Simulation summary

Calculations on an O atom (bonded to 4 Zn at 1.93 to 2.04 Å) in amorphous In-Zn mixed oxide with a molar In-to-Zn ratio of 1:5 (quenched, defect-free, sample ID 4) with r2SCAN with semicore states (remark: such values missed their lab check; a learned potential made the glass) yield a ¹⁷O QCC (C_Q) of -2.30 MHz.

With r2SCAN, we obtain for an O atom (bonded to 2 Ga and 1 Zn; 2.60 Å from the defect) at interstitial H (charge -1; as H on metal; nearest metals Ga at 1.6 Å, Zn at 2.1 Å, Zn at 2.8 Å, Ga at 2.9 Å and Zn at 3.5 Å) in amorphous Ga-Zn mixed oxide with a molar Ga-to-Zn ratio of 2:1 (remark: such values missed their lab check; a learned potential made the glass; usually not the lowest form at this charge; includes a lasting rearrangement of the glass) a ¹⁷O QCC (C_Q) of 4.44 MHz and an asymmetry parameter η of the electric field gradient tensor of 0.85.

Calculations on an O atom (bonded to 2 In, 1 Ga and 1 Zn; 2.83 Å from the defect) at an O vacancy holding one H (charge +1; as H on metal; the missing O was bonded to 3 In; nearest metals In at 2.1 Å, In at 2.2 Å, In at 2.9 Å, In at 3.7 Å and In at 3.7 Å) in a-InGaZnO (In:Ga:Zn = 4:1:1) with r2SCAN (remark: such values missed their lab check; a learned potential made the glass) yield a ¹⁷O QCC (C_Q) of 2.69 MHz and an asymmetry parameter η of the electric field gradient tensor of 0.48.

With LAK on r2SCAN geometries, we obtain for an O atom (bonded to 1 In and 3 Zn at 1.93 to 2.11 Å) (the lower in coupling of 2 such) in amorphous In-Zn mixed oxide with a molar In-to-Zn ratio of 1:1 (quenched, defect-free, sample ID 5) (remark: such values missed their lab check; a learned potential made the glass) a ¹⁷O QCC (C_Q) of -1.54 MHz.

Calculations on an O atom (bonded to 1 In, 1 Ga and 1 Zn; 3.00 Å from the defect) at an O vacancy holding one H (charge +1; as H on metal; the missing O was bonded to 1 Ga and 3 Zn; nearest metals Zn at 1.8 Å, Zn at 1.8 Å, Zn at 2.7 Å, Zn at 2.9 Å and Ga at 2.9 Å) in a-InGaZnO (In:Ga:Zn = 1:3:6) with HSE06 on r2SCAN geometries (remark: such values missed their lab check; a learned potential made the glass; includes a lasting rearrangement of the glass) yield a ¹⁷O QCC (C_Q) of 4.51 MHz.

With r2SCAN, we obtain for an O atom (bonded to 2 In and 1 Ga; 3.07 Å from the defect) at interstitial H (charge -1; as a hydroxyl; nearest metals In at 2.4 Å, Ga at 2.4 Å, Ga at 2.5 Å, Ga at 2.8 Å and Ga at 3.1 Å) in amorphous In-Ga mixed oxide with a molar In-to-Ga ratio of 1:1 (remark: such values missed their lab check; a learned potential made the glass; it may ionize in a larger cell; metals trap two of the electrons, and in HSE06 such forms are almost never as stable as charge +1; the sign means little, as η is near 1) a ¹⁷O QCC (C_Q) of 4.38 MHz and an asymmetry parameter η of the electric field gradient tensor of 0.92.

Calculations on an O atom (bonded to 3 In and 1 Ga; 3.38 Å from the defect) at an O vacancy holding one H (charge +1; as H on metal; the missing O was bonded to 1 In, 1 Ga and 1 Zn; nearest metals Ga at 1.8 Å, Zn at 1.9 Å, In at 2.3 Å, Ga at 3.2 Å and Ga at 3.5 Å) in a-InGaZnO (In:Ga:Zn = 3:2:1) with HSE06 on r2SCAN geometries (remark: such values missed their lab check; a learned potential made the glass) yield a ¹⁷O QCC (C_Q) of 2.70 MHz.

Calculations on an O atom (bonded to 2 Ga and 1 Zn at 1.88 to 1.94 Å) in amorphous In-Ga-Zn oxide (In:Ga:Zn = 1:4:1) (defect-free, quenched sample 4) with r2SCAN with semicore states (remark: such values missed their lab check; a learned potential made the glass; the sign means little, as η is near 1) yield a ¹⁷O QCC (C_Q) of 3.30 MHz.

With LAK on r2SCAN geometries, we obtain for an O atom (bonded to 4 In at 2.10 to 2.28 Å) in amorphous In2O3 (a-In2O3) (quenched, defect-free, sample ID 7) (remark: such values missed their lab check; a learned potential made the glass) a ¹⁷O QCC (C_Q) of -1.58 MHz.

Calculations on an O atom (bonded to 4 In; 3.85 Å from the defect) at an O vacancy (charge 0; the missing O was bonded to 2 In and 2 Zn; nearest metals In at 1.6 Å, Zn at 1.9 Å, In at 2.2 Å, Zn at 2.7 Å and In at 3.8 Å) in amorphous In-Zn mixed oxide with a molar In-to-Zn ratio of 5:1 with HSE06 on r2SCAN geometries (remark: such values missed their lab check; a learned potential made the glass; it may ionize in a larger cell) yield a ¹⁷O QCC (C_Q) of 2.36 MHz.

Calculations on an O atom (bonded to 3 In at 2.05 to 2.26 Å) in a-InGaZnO (In:Ga:Zn = 5:1:3) (quenched, defect-free, sample ID 5) with LAK on r2SCAN geometries (remark: such values missed their lab check; a learned potential made the glass) yield a ¹⁷O QCC (C_Q) of 4.41 MHz.

With r2SCAN with semicore states, we obtain for an O atom (bonded to 4 In at 2.08 to 2.23 Å) in amorphous In-Zn mixed oxide with a molar In-to-Zn ratio of 2:1 (quenched, defect-free, sample ID 4) (remark: such values missed their lab check; a learned potential made the glass) a ¹⁷O QCC (C_Q) of 1.60 MHz.

With r2SCAN, we obtain for an O atom (bonded to 3 In and 1 Ga; to 2 In and 1 Ga without the defect; 3.54 Å from the defect) at an O vacancy holding two H (charge 0; as one H on metal and a hydroxyl; the missing O was bonded to 3 In; nearest metals In at 2.0 Å, In at 2.2 Å, In at 2.3 Å, Zn at 3.0 Å and In at 3.2 Å) in amorphous InGaZnO4 (remark: such values missed their lab check; a learned potential made the glass; includes a lasting rearrangement of the glass) a ¹⁷O QCC (C_Q) of -2.48 MHz and an asymmetry parameter η of the electric field gradient tensor of 0.68.

With LAK on r2SCAN geometries, we obtain for an O atom (bonded to 1 In and 2 Ga; 3.17 Å from the defect) at interstitial H (charge -1; as H on metal; nearest metals In at 1.9 Å, In at 1.9 Å, Ga at 2.6 Å, In at 3.2 Å and Ga at 3.3 Å) in amorphous In-Ga mixed oxide with a molar In-to-Ga ratio of 2:1 (remark: such values missed their lab check; a learned potential made the glass; usually not the lowest form at this charge; includes a lasting rearrangement of the glass) a ¹⁷O QCC (C_Q) of 4.97 MHz.

With HSE06 on r2SCAN geometries, we obtain for an O atom (bonded to 2 In, 1 Ga and 1 Zn; 3.23 Å from the defect) at an O vacancy (charge 0; the missing O was bonded to 3 In and 1 Zn; nearest metals Zn at 1.9 Å, In at 1.9 Å, In at 2.1 Å, In at 2.3 Å and Ga at 3.3 Å) in a-InGaZnO (In:Ga:Zn = 2:1:3) (remark: such values missed their lab check; a learned potential made the glass) a ¹⁷O QCC (C_Q) of -2.45 MHz.

Calculations on an O atom (bonded to 1 Ga and 2 Zn at 1.82 to 1.96 Å) in amorphous Ga-Zn mixed oxide with a molar Ga-to-Zn ratio of 1:2 (quenched, defect-free, sample ID 4) with r2SCAN with semicore states (remark: such values missed their lab check; a learned potential made the glass) yield a ¹⁷O QCC (C_Q) of 4.86 MHz.

Calculations on an O atom (bonded to 1 Ga and 3 Zn; 2.77 Å from the defect) at interstitial H (charge +1; as a hydroxyl; nearest metals Zn at 2.3 Å, Ga at 2.3 Å, Zn at 2.4 Å, Ga at 2.6 Å and Ga at 2.6 Å) in amorphous Ga-Zn mixed oxide with a molar Ga-to-Zn ratio of 1:1 with r2SCAN (remark: such values missed their lab check; a learned potential made the glass) yield a ¹⁷O QCC (C_Q) of -3.34 MHz and an asymmetry parameter η of the electric field gradient tensor of 0.13.

Calculations on an O atom (bonded to 1 In and 2 Ga; 2.90 Å from the defect) at an O vacancy (charge +2; the missing O was bonded to 1 In, 1 Ga and 2 Zn; nearest metals Ga at 1.9 Å, Zn at 2.3 Å, Zn at 2.3 Å, In at 2.8 Å and Zn at 3.4 Å) in amorphous In-Ga-Zn oxide (In:Ga:Zn = 1:3:2) with HSE06 on r2SCAN geometries (remark: such values missed their lab check; a learned potential made the glass) yield a ¹⁷O QCC (C_Q) of 5.18 MHz.

With LAK on r2SCAN geometries, we obtain for an O atom (bonded to 1 Ga and 2 Zn; 3.43 Å from the defect) at an O vacancy with one H 4.3 Å away (charge -1; as H on metal; the missing O was bonded to 2 In and 2 Zn; the metals nearest to the vacant site are In at 1.7 Å, Zn at 1.9 Å, Zn at 2.0 Å, Zn at 2.6 Å and Zn at 3.3 Å) in amorphous In-Ga-Zn oxide (In:Ga:Zn = 1:1:2) (remark: such values missed their lab check; a learned potential made the glass; it may ionize in a larger cell; metals trap two of the electrons, and in HSE06 such forms are almost never as stable as charge +1; includes a lasting rearrangement of the glass) a ¹⁷O QCC (C_Q) of 3.92 MHz.

Calculations on an O atom (bonded to 1 Ga and 3 Zn; 3.96 Å from the defect) at an O vacancy (charge 0; the missing O was bonded to 1 Ga and 3 Zn; nearest metals Ga at 1.6 Å, Zn at 1.7 Å, Zn at 2.6 Å, Zn at 2.8 Å and Ga at 3.2 Å) in amorphous Ga-Zn mixed oxide with a molar Ga-to-Zn ratio of 1:5 with HSE06 on r2SCAN geometries (remark: such values missed their lab check; a learned potential made the glass) yield a ¹⁷O QCC (C_Q) of -2.71 MHz.

With HSE06 on r2SCAN geometries, we obtain for an O atom (bonded to 3 Ga; 3.12 Å from the defect) at an O vacancy (charge 0; the missing O was bonded to 3 Ga; nearest metals Ga at 1.5 Å, Ga at 1.6 Å, Ga at 2.1 Å, Ga at 3.3 Å and Ga at 3.4 Å) in amorphous In-Ga mixed oxide with a molar In-to-Ga ratio of 1:5 (remark: such values missed their lab check; a learned potential made the glass) a ¹⁷O QCC (C_Q) of 5.61 MHz.

Calculations on an O atom (bonded to 3 Ga; 3.50 Å from the defect) at an O vacancy with one H 3.0 Å away (charge -1; as H on metal; the missing O was bonded to 3 Ga; the metals nearest to the vacant site are Ga at 1.0 Å, Ga at 1.8 Å, Ga at 2.5 Å, Ga at 3.0 Å and Ga at 3.2 Å) in amorphous Ga2O3 (a-Ga2O3) with HSE06 on r2SCAN geometries (remark: such values missed their lab check; a learned potential made the glass; metals trap two of the electrons; includes a lasting rearrangement of the glass) yield a ¹⁷O QCC (C_Q) of 6.68 MHz.

Calculations on an O atom (bonded to 3 Ga; 3.11 Å from the defect) at an O vacancy (charge 0; the missing O was bonded to 3 Ga; nearest metals Ga at 1.5 Å, Ga at 1.5 Å, Ga at 2.4 Å, Ga at 3.0 Å and Ga at 3.0 Å) in amorphous In-Ga mixed oxide with a molar In-to-Ga ratio of 1:2 with HSE06 on r2SCAN geometries (remark: such values missed their lab check; a learned potential made the glass) yield a ¹⁷O QCC (C_Q) of 6.76 MHz.

With HSE06 on r2SCAN geometries, we obtain for an O atom (bonded to 3 Ga and 1 Zn; 3.98 Å from the defect) at an O vacancy holding two H (charge 0; as two H on metals; the missing O was bonded to 3 Ga; nearest metals Ga at 1.7 Å, Ga at 1.9 Å, Ga at 2.3 Å, Ga at 3.3 Å and Ga at 3.4 Å) in amorphous Ga-Zn mixed oxide with a molar Ga-to-Zn ratio of 5:1 (remark: such values missed their lab check; a learned potential made the glass) a ¹⁷O QCC (C_Q) of -3.36 MHz.

Calculations on an O atom (bonded to 1 In and 2 Ga; 3.29 Å from the defect) at interstitial H (charge -1; as a hydroxyl; nearest metals Ga at 2.4 Å, Ga at 2.8 Å, Zn at 2.8 Å, In at 2.9 Å and In at 3.1 Å) in amorphous In-Ga-Zn oxide (In:Ga:Zn = 2:3:1) with r2SCAN (remark: such values missed their lab check; a learned potential made the glass; it may ionize in a larger cell; metals trap two of the electrons, and in HSE06 such forms are almost never as stable as charge +1; includes a lasting rearrangement of the glass) yield a ¹⁷O QCC (C_Q) of 4.80 MHz and an asymmetry parameter η of the electric field gradient tensor of 0.50.

Calculations on an O atom (bonded to 1 In and 2 Ga; to 2 In and 2 Ga without the defect; 3.22 Å from the defect) at an O vacancy with one H 2.7 Å away (charge -1; as H on metal; the missing O was bonded to 2 In and 1 Ga; the metals nearest to the vacant site are In at 1.5 Å, Ga at 1.7 Å, In at 2.9 Å, Zn at 3.2 Å and In at 3.3 Å) in a-InGaZnO (In:Ga:Zn = 3:1:1) with HSE06 on r2SCAN geometries (remark: such values missed their lab check; a learned potential made the glass; metals trap two of the electrons, and in HSE06 such forms are almost never as stable as charge +1; includes a lasting rearrangement of the glass) yield a ¹⁷O QCC (C_Q) of 5.00 MHz.

Calculations on an O atom (bonded to 1 In and 3 Zn at 1.93 to 2.12 Å) in a-InGaZnO (In:Ga:Zn = 1:1:4) (quenched, defect-free, sample ID 5) with r2SCAN with semicore states (remark: such values missed their lab check; a learned potential made the glass) yield a ¹⁷O QCC (C_Q) of 3.43 MHz.

Calculations on an O atom (bonded to 2 In, 1 Ga and 1 Zn; 3.75 Å from the defect) at interstitial H (charge +1; as a hydroxyl; nearest metals Zn at 2.5 Å, In at 2.7 Å, Zn at 2.7 Å, In at 2.8 Å and In at 3.5 Å) in a-InGaZnO (In:Ga:Zn = 2:1:2) with HSE06 on r2SCAN geometries (remark: such values missed their lab check; a learned potential made the glass; includes a lasting rearrangement of the glass) yield a ¹⁷O QCC (C_Q) of 1.76 MHz.

With LAK on r2SCAN geometries, we obtain for an O atom (bonded to 1 In, 1 Ga and 1 Zn; 3.25 Å from the defect) at interstitial H (charge -1; as a hydroxyl; nearest metals Ga at 2.3 Å, Ga at 2.4 Å, In at 2.5 Å, Ga at 2.6 Å and In at 2.9 Å) in a-InGaZnO (In:Ga:Zn = 1:2:1) (remark: such values missed their lab check; a learned potential made the glass; metals trap two of the electrons, and in HSE06 such forms are almost never as stable as charge +1; includes a lasting rearrangement of the glass; the sign means little, as η is near 1) a ¹⁷O QCC (C_Q) of -4.19 MHz.

Calculations on an O atom (bonded to 1 In and 3 Zn; 3.45 Å from the defect) at interstitial H (charge +1; as a hydroxyl; nearest metals Zn at 2.3 Å, Zn at 2.4 Å, Zn at 2.6 Å, Zn at 2.6 Å and Zn at 2.6 Å) in amorphous In-Zn mixed oxide with a molar In-to-Zn ratio of 1:2 with r2SCAN (remark: such values missed their lab check; a learned potential made the glass) yield a ¹⁷O QCC (C_Q) of 1.67 MHz and an asymmetry parameter η of the electric field gradient tensor of 0.35.

Calculations on an O atom (bonded to 3 In and 1 Ga at 2.07 to 2.18 Å) in a-InGaZnO (In:Ga:Zn = 10:1:1) (quenched, defect-free, sample ID 5) with r2SCAN with semicore states (remark: such values missed their lab check; a learned potential made the glass) yield a ¹⁷O QCC (C_Q) of 3.05 MHz.